First-principles data

formula & symmetry & case & method & remark & result & experimental value \\
\hline
Ca$_3$CuGa$_3$Sn$_2$ & P$\bar{6}$2m & - & DFT-r2SCAN & - & volume 23 Å³ per atom & - \\
(10$\bar{1}$0)-oriented MgSc$_2$B$_6$ surface & P6/mmm & 18.6 Å film & HSEsol & doubtful: it includes the strain energy of another functional's geometry & surface energy 3.3 J/m² & - \\
Y$_4$ZnSe$_3$ & Pm$\bar{3}$m & - & DFT-PBEsol & - & calculated gap between filled and empty levels 0.000 eV & - \\
(010)-oriented K$_2$Sn$_3$Te$_5$ surface & C2/m & 9.0 Å film & DFT-HSE06 & - & calculated smallest direct gap 0.563 eV & - \\
La$_8$P$_4$Se$_2$S & C2/m & - & HSEsol & - & volume 28 Å³ per atom & - \\
Ti$_2$MnPt$_2$PdAl$_2$ & P$\bar{4}$m2 & neutral platinum vacancy defect (VPt) (next to 4 Al, 4 Pd and 4 Ti), 32-atom cell & optB88-vdW & - & density of states within about 0.4 eV of the Fermi level 0.504 states/eV per atom & - \\
FrCdP & P4/nmm & (100) surface, 20.2 Å film & HSEsol+SOC & - & electron affinity 2.6 eV & - \\
3R-copper(I) gallium oxide & - & molybdenum substituting for copper (MoCu), 25% Mo & DFT-r2SCAN & - & lattice constant a 2.969 Å; lattice constant c 17.72 Å; mean distance from the doped site to its 2 nearest neighbours 2.053 Å; change in volume per atom 3.538 % & - \\
SrCaGe$_2$N$_2$ & P2$_1$/m & - & DFT-HSE06 & - & calculated band gap 0.0 eV & - \\
CaZnAsCl & R$\bar{3}$m & 2D form, 2 layers & HSEsol & - & ionization potential 5.3 eV & - \\
MnSb$_2$S$_4$ & P$\bar{1}$ & bromine substituting for sulfur (BrS) (site 2 of 4), 1 in 16 & r²SCAN+rVV10 & not the ground state & lattice constant a 3.913 Å; lattice constant b 6.508 Å; lattice constant c 13.99 Å; mean distance from the doped site to its 3 nearest neighbours 2.919 Å; change in volume per atom 2.037 % & - \\
(10$\bar{1}$0)-oriented Sc$_6$IrAs$_2$ surface & P$\bar{6}$2m & 6.3 Å film & DFT (LDA) & - & density of states within about 0.2 eV of the Fermi level 1.118 states/eV per atom & - \\
WMoS3Se & - & sheet & HISS & - & calculated widest gap near the Fermi level 2.236 eV; calculated gap between filled and empty levels 2.236 eV & - \\
ZnIn2GeN4 & I-42m & - & HISS & - & calculated smallest direct gap 2.280 eV & - \\
Y$_3$Sb$_2$Te & - & thin film exposing the (10$\bar{1}$0) face, about 11 Å thick ({211} on the underlying cubic axes) & rev-vdW-DF2 & - & density of states within about 0.2 eV of the Fermi level 0.725 states/eV per atom & - \\
CoNiAs & F-43m & (110) surface, 9.5 Å film & WC & - & work function 4.6 eV & - \\
Pt3Ni & R-3m & (11-20) surface, 6.8 Å film & DFT-PBEsol & doubtful & density of states within about 0.2 eV of the Fermi level 1.757 states/eV per atom & - \\
NaCdAs & F-43m & (110) surface, 18.4 Å film & r²SCAN+rVV10 & - & ionization potential 3.8 eV & - \\
ordered Bi$_2$Se$_{0.5}$Te$_{2.5}$ & P2/m & - & HLE16 & doubtful & extinction coefficient at 589 nm 3.121 & - \\
MgPd2Cu & Fm-3m & (110) surface, 8.6 Å film & MACE-MPA-0 (machine-learned potential) & - & surface energy 1.2 J/m² & - \\
Ta$_2$Al$_3$ & Fdd2 & - & r²SCAN+SOC & doubtful: it includes the strain energy of another functional's geometry & formation energy -0.3 eV per atom & Ta2Al3 (phase not stated): formation enthalpy -94.6 kJ/mol, or -0.196 eV/atom (298 K, Knudsen effusion mass spectrometry) \\
calcium pyroniobate (Ca$_2$Nb$_2$O$_7$) & Fd$\bar{3}$m & tellurium substituting for niobium (TeNb), 1 in 8 & DFT-r2SCAN & - & lattice constant a 10.45 Å; mean distance from the doped site to its 6 nearest neighbours 2.016 Å; change in volume per atom 0.446 % & - \\
ZrTi3Pt4Si4 & Pm & Mg substituting for Ti (site 1 of 3), 1 in 6 & DFT-r2SCAN & - & density of states within about 0.4 eV of the Fermi level 0.423 states/eV per atom & - \\
Ca$_2$Mg$_3$InZn$_8$ & P$\bar{4}$m2 & - & PET-MAD-S 1.6 (machine-learned potential) & - & shear modulus (Hill average) 24.37 GPa; Young's modulus (Hill average) 63.34 GPa; highest zone-centre vibration of the computed cell 371.2 cm⁻¹; energy of mixing from CaMg2Zn4 and CaIn2Zn4 in the I4/mmm structure -29.21 meV/atom; Poisson's ratio (Hill average) 0.300; longitudinal speed of sound in a polycrystal 4.149 km/s & - \\
CaZn$_2$Al$_2$ & Cmme & thallium substituting for aluminum (TlAl) (5-fold site), 1 in 12 & r²SCAN+SOC & - & substitution energy 0.2 eV & - \\
(101)-oriented BaRh$_2$B$_2$ surface & I4/mmm & 11.0 Å film & DFT-HSE06 & - & work function 3.7 eV & - \\
(110)-oriented Tl$_4$ZrTe$_4$ surface & C2/m & 4.0 Å film & r²SCAN+rVV10 & doubtful: it includes the strain energy of another functional's geometry & surface energy 0.5 J/m² & - \\
(11$\bar{2}$0)-oriented Ba$_2$Ga$_3$Si surface & P$\bar{6}$m2 & 6.5 Å film & DFT-PBEsol & - & density of states within about 0.2 eV of the Fermi level 0.780 states/eV per atom & - \\
La6SbBi2As3 & C2 & - & DFT-PBEsol & - & density of states within about 0.4 eV of the Fermi level 0.234 states/eV per atom; energy of mixing from La6SbBi5 and La6SbAs5 in the C2/m structure 23.11 meV/atom & - \\
Ca2RhAl & R3m & - & PET-OMAD-S (machine-learned potential) & - & lowest optical phonon at the zone centre (negative if imaginary) 116.5 cm⁻¹ & - \\
ScSn2Ge & Cmcm & - & DFT-r2SCAN & - & volume 23 Å³ per atom & - \\
dizinc titanate (Zn$_2$TiO$_4$) & P4$_3$22 & tellurium substituting for zinc (TeZn) (6-fold site), 1 in 8 & DFT-HSE06 & doubtful & calculated widest gap near the Fermi level 1.381 eV & undoped Zn2TiO4 (cubic inverse spinel, Fd-3m): optical gap 3.56 eV (direct Tauc plot, phase assigned within multiphase powder, diffuse reflectance Tauc plot) \\